Simulation summary

Q: What does harmonic transition-state theory on optB88-vdW//rev-vdW-DF2 give for SiCl2F_ads → SiCl2_ads + F_ads on silicon-terminated CoSi2(111) (remark: the same calculation in rev-vdW-DF2 missed its lab check on barriers)?
A: The log10 of the forward rate constant in s⁻¹ (200 °C) is 6.3, the log10 of the forward rate constant in s⁻¹ (300 °C) is 7.4, the log10 of the forward rate constant in s⁻¹ (400 °C) is 8.2 and the log10 of the backward rate constant in s⁻¹ (300 °C, per site at unit coverages) is 10.2.

Task: estimate the harmonic transition-state theory on RPBE//rev-vdW-DF2 result for the reaction IrO(CH2CHCHCH2)* → Ir(CH2CHCHCH2)* + O* on Ir(211) (remark: the barrier may be far too high, as the path may not begin at the reactant's lowest pose).
Answer: log10 of the forward rate constant in s⁻¹ (200 °C) 5.4, log10 of the forward rate constant in s⁻¹ (300 °C) 6.8, log10 of the forward rate constant in s⁻¹ (400 °C) 7.7 and log10 of the backward rate constant in s⁻¹ (300 °C, per site at unit coverages) -0.2

Q: What does harmonic transition-state theory on RPBE//rev-vdW-DF2 give for the reaction SiHN(C(CH3)(NCH3))(CH3)* → SiN(C(CH3)(NCH3))(CH3)* + H* on Ru(0001)?
A: The log10 of the forward rate constant in s⁻¹ (200 °C) is 10.1, the log10 of the forward rate constant in s⁻¹ (300 °C) is 10.7, the log10 of the forward rate constant in s⁻¹ (400 °C) is 11.1 and the log10 of the backward rate constant in s⁻¹ (300 °C, per site at unit coverages) is 9.8.

Q: What does harmonic transition-state theory on RPBE//rev-vdW-DF2 give for CH3O* → CH3* + O* on Rh(111)?
A: The log10 of the forward rate constant in s⁻¹ (200 °C) is -1.1, the log10 of the forward rate constant in s⁻¹ (300 °C) is 1.4, the log10 of the forward rate constant in s⁻¹ (400 °C) is 3.1 and the log10 of the backward rate constant in s⁻¹ (300 °C, per site at unit coverages) is -0.3.

Q: What does harmonic transition-state theory on r2SCAN+rVV10//rev-vdW-DF2 give for the decomposition of adsorbed CH3CCH to adsorbed CH2CCH and adsorbed H on the silicon-terminated (10-11) face of hexagonal MoSi2 (remark: the same calculation in rev-vdW-DF2 missed its lab check on barriers)?
A: The log10 of the forward rate constant in s⁻¹ (200 °C) is 7.1, the log10 of the forward rate constant in s⁻¹ (300 °C) is 8.1, the log10 of the forward rate constant in s⁻¹ (400 °C) is 8.8, the log10 of the backward rate constant in s⁻¹ (300 °C, per site at unit coverages) is 7.0 and the log10 of the reaction probability per collision from the gas (300 °C) is 0.0.

Task: estimate the harmonic transition-state theory on r2SCAN+rVV10//rev-vdW-DF2 result for the reaction HCl* + O* → OH* + Cl* on W(110) (remark: the same calculation in rev-vdW-DF2 missed its lab check on barriers; no saddle, as the path falls straight to the products).
Answer: log10 of the forward rate constant in s⁻¹ (200 °C, per site at unit coverages) 13.0, log10 of the forward rate constant in s⁻¹ (300 °C, per site at unit coverages) 12.9, log10 of the forward rate constant in s⁻¹ (400 °C, per site at unit coverages) 12.7 and log10 of the backward rate constant in s⁻¹ (300 °C, per site at unit coverages) 4.3

Task: estimate the harmonic transition-state theory on r2SCAN+rVV10//rev-vdW-DF2 result for the reaction Ti(C2H5)Cl3* → Ti(C2H4)Cl3* + H* on Al-terminated γ-TiAl(110) (remark: the same calculation in rev-vdW-DF2 missed its lab check on barriers; the slab's lower magnetic state isn't used; further bonds break past the saddle).
Answer: log10 of the forward rate constant in s⁻¹ (200 °C) 4.3, log10 of the forward rate constant in s⁻¹ (300 °C) 5.8, log10 of the forward rate constant in s⁻¹ (400 °C) 6.9 and log10 of the backward rate constant in s⁻¹ (300 °C, per site at unit coverages) 6.0

Task: estimate the harmonic transition-state theory on RPBE//rev-vdW-DF2 result for the reaction Ni(dmap)* → Ni* + dmap* on Ni-terminated δ-Ni2Si(100) (axes b < a < c) (dmap: 1-dimethylamino-2-propoxide).
Answer: log10 of the forward rate constant in s⁻¹ (200 °C) 0.8, log10 of the forward rate constant in s⁻¹ (300 °C) 3.1, log10 of the forward rate constant in s⁻¹ (400 °C) 4.7 and log10 of the backward rate constant in s⁻¹ (300 °C, per site at unit coverages) 3.8

Q: What does harmonic transition-state theory on rev-vdW-DF2 give for the reaction H2* → 2 H* on Mo(110) precovered with 4.5 N(CH3)2 per nm² (1.12 nm² cell) (remark: this method missed its lab check on clean surfaces' barriers; it may split as it lands; the layer rearranges into a higher form than its reference, and a lower one may exist; no saddle, as the path falls straight to the products)?
A: The log10 of the forward rate constant in s⁻¹ (200 °C) is 10.5, the log10 of the forward rate constant in s⁻¹ (300 °C) is 10.4 and the log10 of the forward rate constant in s⁻¹ (400 °C) is 10.3.

Q: What does harmonic transition-state theory on rev-vdW-DF2 give for SiH2OCH3_ads → SiHOCH3_ads + H_ads on silicon-terminated NbSi2(10-12) (remark: this method missed its lab check on barriers; the surface itself rearranges)?
A: The log10 of the forward rate constant in s⁻¹ (200 °C) is 10.3, the log10 of the forward rate constant in s⁻¹ (300 °C) is 10.9, the log10 of the forward rate constant in s⁻¹ (400 °C) is 11.3 and the log10 of the backward rate constant in s⁻¹ (300 °C, per site at unit coverages) is 7.8.

Task: estimate the harmonic transition-state theory on optB88-vdW//rev-vdW-DF2 result for the reaction SiClN(CH3)2* → N(CH3)2* + SiCl* on Si-terminated Mo3Si(110) (remark: the same calculation in rev-vdW-DF2 missed its lab check on barriers).
Answer: log10 of the forward rate constant in s⁻¹ (200 °C) 5.4, log10 of the forward rate constant in s⁻¹ (300 °C) 6.8, log10 of the forward rate constant in s⁻¹ (400 °C) 7.7 and log10 of the backward rate constant in s⁻¹ (300 °C, per site at unit coverages) 9.3

Q: What does harmonic transition-state theory on r2SCAN+rVV10//rev-vdW-DF2 give for the reaction SiHCH3* → CH3* + SiH* on Co(0001) (remark: the same calculation in rev-vdW-DF2 missed its lab check on barriers)?
A: The log10 of the forward rate constant in s⁻¹ (200 °C) is 0.1, the log10 of the forward rate constant in s⁻¹ (300 °C) is 2.2, the log10 of the forward rate constant in s⁻¹ (400 °C) is 3.7 and the log10 of the backward rate constant in s⁻¹ (300 °C, per site at unit coverages) is 7.0.

Q: What does harmonic transition-state theory on optB88-vdW//rev-vdW-DF2 give for the reaction TiCl* + H* → Ti* + HCl* on Si-terminated C54-TiSi2(111) (remark: the same calculation in rev-vdW-DF2 missed its lab check on barriers)?
A: The log10 of the forward rate constant in s⁻¹ (200 °C, per site at unit coverages) is -11.1, the log10 of the forward rate constant in s⁻¹ (300 °C, per site at unit coverages) is -6.9, the log10 of the forward rate constant in s⁻¹ (400 °C, per site at unit coverages) is -4.0 and the log10 of the backward rate constant in s⁻¹ (300 °C, per site at unit coverages) is 11.5.

Task: estimate the harmonic transition-state theory on rev-vdW-DF2 result for the conversion of Ta(NH3)Br2* to Ta(HBr)(NH2)Br* on N-terminated ε-TaN(10-11) (remark: this method missed its lab check on barriers; a lower path, on which other bonds change too, may exist; the barrier may be too low, as DFT didn't follow the whole path).
Answer: log10 of the forward rate constant in s⁻¹ (200 °C) -8.6, log10 of the forward rate constant in s⁻¹ (300 °C) -4.9, log10 of the forward rate constant in s⁻¹ (400 °C) -2.4 and log10 of the backward rate constant in s⁻¹ (300 °C) 5.9

Q: What does harmonic transition-state theory on r2SCAN+rVV10//rev-vdW-DF2 give for the reaction TiH(NH2)F* → Ti(NH2)F* + H* on N/Ti-terminated TiN(100) (remark: the same calculation in rev-vdW-DF2 missed its lab check on barriers)?
A: The log10 of the forward rate constant in s⁻¹ (200 °C) is 1.4, the log10 of the forward rate constant in s⁻¹ (300 °C) is 3.4, the log10 of the forward rate constant in s⁻¹ (400 °C) is 4.9 and the log10 of the backward rate constant in s⁻¹ (300 °C, per site at unit coverages) is 9.4.

Q: What does harmonic transition-state theory on rev-vdW-DF2 give for the reaction cyclo[CH(SiCl2)CHCHCHCH]* → cyclo[CH(SiCl)CHCHCHCH]* + Cl* on Ni/Si-terminated NiSi(010) (axes b < a < c) (remark: this method missed its lab check on barriers; the saddle has no imaginary mode on a rigid slab)?
A: The log10 of the forward rate constant in s⁻¹ (200 °C) is 9.3, the log10 of the forward rate constant in s⁻¹ (300 °C) is 9.8, the log10 of the forward rate constant in s⁻¹ (400 °C) is 10.3 and the log10 of the backward rate constant in s⁻¹ (300 °C, per site at unit coverages) is 7.8.

Task: estimate the harmonic transition-state theory on RPBE//rev-vdW-DF2 result for CH2C_ads → CH2_ads + C_ads on Mo2N(001) (β phase, Mo/N surface termination).
Answer: log10 of the forward rate constant in s⁻¹ (200 °C) 0.2, log10 of the forward rate constant in s⁻¹ (300 °C) 2.5, log10 of the forward rate constant in s⁻¹ (400 °C) 4.1 and log10 of the backward rate constant in s⁻¹ (300 °C, per site at unit coverages) 1.4

Q: What does harmonic transition-state theory on r2SCAN+rVV10//rev-vdW-DF2 give for HI* + * → H* + I* on Co/Si-terminated CoSi(100), with * a surface site (remark: the same calculation in rev-vdW-DF2 missed its lab check on barriers; the saddle is mainly another motion than the bond's breaking; the slab's lower magnetic state isn't used)?
A: The log10 of the forward rate constant in s⁻¹ (200 °C) is 11.4, the log10 of the forward rate constant in s⁻¹ (300 °C) is 11.5, the log10 of the forward rate constant in s⁻¹ (400 °C) is 11.6, the log10 of the backward rate constant in s⁻¹ (300 °C, per site at unit coverages) is 2.3 and the log10 of the reaction probability per collision from the gas (300 °C) is 0.0.

Q: What does harmonic transition-state theory on r2SCAN+rVV10//rev-vdW-DF2 give for SiClN(CH3)2* dissociation to N(CH3)2* and SiCl* on the Si termination of ZrSi2(021) (c < a < b setting) (remark: the same calculation in rev-vdW-DF2 missed its lab check on barriers)?
A: The log10 of the forward rate constant in s⁻¹ (200 °C) is 8.6, the log10 of the forward rate constant in s⁻¹ (300 °C) is 9.4, the log10 of the forward rate constant in s⁻¹ (400 °C) is 10.0 and the log10 of the backward rate constant in s⁻¹ (300 °C, per site at unit coverages) is 1.9.

Q: What does harmonic transition-state theory on RPBE//rev-vdW-DF2 give for AlCl3* + NiCl2* -> AlCl4* + NiCl* on Al/Ni-terminated NiAl (110) (remark: only an estimate, as no saddle converged; further bonds break past the saddle)?
A: The log10 of the forward rate constant in s⁻¹ (200 °C, per site at unit coverages) is 4.1, the log10 of the forward rate constant in s⁻¹ (300 °C, per site at unit coverages) is 5.4, the log10 of the forward rate constant in s⁻¹ (400 °C, per site at unit coverages) is 6.3 and the log10 of the backward rate constant in s⁻¹ (300 °C, per site at unit coverages) is 9.0.

Q: What does harmonic transition-state theory on optB88-vdW//rev-vdW-DF2 give for AlCl2* → AlCl* + Cl* on Al/Sc-terminated Al3Sc(111) (remark: the same calculation in rev-vdW-DF2 missed its lab check on barriers)?
A: The log10 of the forward rate constant in s⁻¹ (200 °C) is 10.6, the log10 of the forward rate constant in s⁻¹ (300 °C) is 11.0, the log10 of the forward rate constant in s⁻¹ (400 °C) is 11.3 and the log10 of the backward rate constant in s⁻¹ (300 °C, per site at unit coverages) is 10.5.

Task: estimate the harmonic transition-state theory on RPBE//rev-vdW-DF2 result for the reaction RuCp2* → Ru(Cp)* + (Cp)* on Al-terminated RuAl(100) (remark: the saddle is mainly another motion than the bond's breaking; the reactant is unbound in this method, so this means little).
Answer: log10 of the forward rate constant in s⁻¹ (200 °C) -8.6, log10 of the forward rate constant in s⁻¹ (300 °C) -5.1 and log10 of the forward rate constant in s⁻¹ (400 °C) -2.5

Q: What does harmonic transition-state theory on RPBE//rev-vdW-DF2 give for the Rh(CH2CHCH2)(CO)2* → Rh(CO)2* + CH2CHCH2* step on Si-terminated RhSi(011), MnP prototype, with b < a < c?
A: The log10 of the forward rate constant in s⁻¹ (200 °C) is 13.0, the log10 of the forward rate constant in s⁻¹ (300 °C) is 13.1, the log10 of the forward rate constant in s⁻¹ (400 °C) is 13.1, the log10 of the backward rate constant in s⁻¹ (300 °C, per site at unit coverages) is 4.0 and the log10 of the reaction probability per collision from the gas (300 °C) is 0.0.

Task: estimate the harmonic transition-state theory on r2SCAN+rVV10//rev-vdW-DF2 result for the reaction chain-C6* → CCCCC* + C* on Al/Co-terminated CoAl(110) (chain-C6: a chain of bare carbon atoms) (remark: the same calculation in rev-vdW-DF2 missed its lab check on barriers; the slab's lower magnetic state isn't used).
Answer: log10 of the forward rate constant in s⁻¹ (200 °C) -0.4, log10 of the forward rate constant in s⁻¹ (300 °C) 1.8, log10 of the forward rate constant in s⁻¹ (400 °C) 3.4 and log10 of the backward rate constant in s⁻¹ (300 °C, per site at unit coverages) 1.8